Simulation summary

TiAu2Sn in P4/mmm
functional: DFT (LDA)
remark: without LO-TO splitting
highest-frequency Γ mode without LO–TO splitting: 234 cm⁻¹

SrAg2Te2 in P-3m1
functional: MACE-MPA-0 (machine-learned potential)
remark: without LO-TO splitting
highest-frequency Γ mode without LO–TO splitting: 116 cm⁻¹

ScInN2 in P4/nmm
functional: RS-DDH
computed energy gap: 1.4 eV

Mg7In in Fm-3m
functional: SOGGA
remark: without LO-TO splitting
highest-frequency Γ mode without LO–TO splitting: 263 cm⁻¹

GeS2 in P41212
functional: DFT (r2SCAN)
static k value: 9

Al3Bi2SbO6 in C2/m
functional: TM
E_f: -2.0 eV per atom

Ga2Al2BiSb3 in C2
functional: r2SCAN+rVV10
computed energy gap: 0.8 eV

YScAl2N4 in P2/m, (001)-plane biaxial strain: +3.6%
functional: PET-MAD-S 1.6 (machine-learned potential)
strain-induced change in total energy: 41.41 meV/atom
avg. in-plane stress (+ = tension): 16.34 GPa

Ta2WCN2 in Amm2
functional: DFT (LDA)
DOS within ~0.2 eV of E_F: 0.102 states/eV per atom

ScAgCuAl in F-43m
functional: DFT (LDA)
remark: without LO-TO splitting
highest-frequency Γ mode without LO–TO splitting: 268 cm⁻¹

TaTiSi in Cmcm
functional: AM05
remark: doubtful: it includes the strain energy of another functional's geometry
E_f: -0.6 eV per atom

ordered Cd0.25Hg0.75S0.25Se0.25Te0.5 in Cm
functional: DFT (r2SCAN)
E_f: -0.3 eV per atom

InAl4N5 in Imm2
functional: DFT (PBEsol)
remark: doubtful
reciprocal of the direction-averaged inverse hole effective mass: 1.082 m_0

Ti2Ag in I4/mmm, under uniaxial strain of -1.5% in the [001] direction
functional: SevenNet-l3i5 (machine-learned potential)
frequency of the lowest Γ-point optical mode (negative values denote imaginary frequencies): 108.1 cm⁻¹

AuGaSe2 in P1
functional: rev-vdW-DF2
cell volume per atom: 25 Å3/atom

Ag2GaBS4 in I-4
functional: DFT (LDA)
cell volume per atom: 18 Å3/atom